Calculated properties

- Li2SiO3 (Cmc21): derived from VASP (r2SCAN) and from the RPA on formation and cohesion (on r2SCAN's orbitals) RPA correction to the DFT formation energy -0.055 eV atom⁻¹
- K2HfF6 (Fm-3m): derived from our DFT code (r2SCAN) and from the RPA on formation and cohesion (on r2SCAN's orbitals) RPA correction to the DFT formation energy 0.091 eV atom⁻¹
- Cu₃SbSe₄ (I4̄2m): derived from ABINIT (r2SCAN) and from the RPA on formation and cohesion (on r2SCAN's orbitals) RPA correction to the DFT formation energy 0.012 eV atom⁻¹
- ScCo₄Ge₆ (I4̄2m): derived from our DFT code (r2SCAN) and from the RPA on formation and cohesion (on r2SCAN's orbitals) RPA correction to the DFT formation energy -0.044 eV atom⁻¹
- AgAlO2 (P63/mmc): derived from VASP (r2SCAN) and from the RPA on formation and cohesion (on r2SCAN's orbitals) RPA correction to the DFT formation energy -0.025 eV atom⁻¹
- Ti₃O₂ (R3̄c): derived from our DFT code (r2SCAN) and from the RPA on formation and cohesion (on r2SCAN's orbitals) RPA correction to the DFT formation energy 0.079 eV atom⁻¹
- GaAl₃As₄ (P4̄3m): derived from our DFT code (r2SCAN) and from the RPA on formation and cohesion (on r2SCAN's orbitals) RPA correction to the DFT formation energy -0.02 eV atom⁻¹
- Zr₂AuBe₂ (P4/mbm): derived from VASP (r2SCAN) and from the RPA on formation and cohesion (on r2SCAN's orbitals) RPA correction to the DFT formation energy 0.02 eV atom⁻¹
- La₃Ni₄Ge₄ (Immm): derived from our DFT code (r2SCAN) and from the RPA on formation and cohesion (on r2SCAN's orbitals) RPA correction to the DFT formation energy 0.039 eV atom⁻¹
- Sc₄SbTe₄ (C2/m): derived from VASP (r2SCAN) and from the RPA on formation and cohesion (on r2SCAN's orbitals) RPA correction to the DFT formation energy 0.047 eV atom⁻¹
- KCuTe (P6₃/mmc): derived from VASP (r2SCAN) and from the RPA on formation and cohesion (on r2SCAN's orbitals) RPA correction to the DFT formation energy -0.039 eV atom⁻¹
- InAl2P3 (Cc): derived from VASP (r2SCAN) and from the RPA on formation and cohesion (on r2SCAN's orbitals) RPA correction to the DFT formation energy -0.022 eV atom⁻¹
- V₃Zn (Cmmm): derived from our DFT code (PBEsol) and from the RPA on formation and cohesion (on r2SCAN's orbitals) RPA correction to the DFT formation energy 0.022 eV atom⁻¹
- α-Fe2O3 (R-3c): derived from our DFT code (r2SCAN) and from the RPA on formation and cohesion (on r2SCAN's orbitals) RPA correction to the DFT formation energy -0.012 eV atom⁻¹
- PbHfS₃ (Pnma): derived from our DFT code (r2SCAN) and from the RPA on formation and cohesion (on r2SCAN's orbitals) RPA correction to the DFT formation energy 0.043 eV atom⁻¹
- NiCuAl (Cmcm): derived from ABINIT (r2SCAN) and from the RPA on formation and cohesion (on r2SCAN's orbitals) RPA correction to the DFT formation energy 0.032 eV atom⁻¹
- Ti₆PdIn (Pm3̄): derived from VASP (r2SCAN) and from the RPA on formation and cohesion (on r2SCAN's orbitals) RPA correction to the DFT formation energy 0.046 eV atom⁻¹
- YPt3Ge (P4mm): derived from our DFT code (r2SCAN) and from the RPA on formation and cohesion (on r2SCAN's orbitals) RPA correction to the DFT formation energy 0.052 eV atom⁻¹
- Ca3Pt4Ge4 (Immm): derived from our DFT code (r2SCAN) and from the RPA on formation and cohesion (on r2SCAN's orbitals) RPA correction to the DFT formation energy 0.104 eV atom⁻¹
- bromellite (BeO): derived from our DFT code (r2SCAN) and from the RPA on formation and cohesion (on r2SCAN's orbitals) RPA correction to the DFT formation energy -0.092 eV atom⁻¹
- scheelite-type SrMoO₄ (I4₁/a): derived from our DFT code (r2SCAN) and from the RPA on formation and cohesion (on r2SCAN's orbitals) RPA correction to the DFT formation energy 0.122 eV atom⁻¹
- Zr2Mo2C3 (R-3m): derived from our DFT code (r2SCAN) and from the RPA on formation and cohesion (on r2SCAN's orbitals) RPA correction to the DFT formation energy -0.023 eV atom⁻¹
- LaB₂C (R3̄m): derived from our DFT code (r2SCAN) and from the RPA on formation and cohesion (on r2SCAN's orbitals) RPA correction to the DFT formation energy 0.06 eV atom⁻¹
- TlScS2 (P63/mmc): derived from our DFT code (r2SCAN) and from the RPA on formation and cohesion (on r2SCAN's orbitals) RPA correction to the DFT formation energy 0.00 eV atom⁻¹
- SrLaTe₂ (P3̄m1): derived from our DFT code (r2SCAN) and from the RPA on formation and cohesion (on r2SCAN's orbitals) RPA correction to the DFT formation energy 0.096 eV atom⁻¹
- TiP₂ (Pnma): derived from VASP (r2SCAN) and from the RPA on formation and cohesion (on r2SCAN's orbitals) RPA correction to the DFT formation energy 0.05 eV atom⁻¹
- MgCd3S4 (P-43m): derived from ABINIT (r2SCAN) and from the RPA on formation and cohesion (on r2SCAN's orbitals) RPA correction to the DFT formation energy 0.01 eV atom⁻¹
- LiLaAlGe₂ (P3m1): derived from ABINIT (r2SCAN) and from the RPA on formation and cohesion (on r2SCAN's orbitals) RPA correction to the DFT formation energy 0.052 eV atom⁻¹
- K₂NaGaP₂ (Ibam): derived from our DFT code (r2SCAN) and from the RPA on formation and cohesion (on r2SCAN's orbitals) RPA correction to the DFT formation energy 0.013 eV atom⁻¹
- CaAg₂Ge₂ (I4/mmm): derived from our DFT code (r2SCAN) and from the RPA on formation and cohesion (on r2SCAN's orbitals) RPA correction to the DFT formation energy 0.082 eV atom⁻¹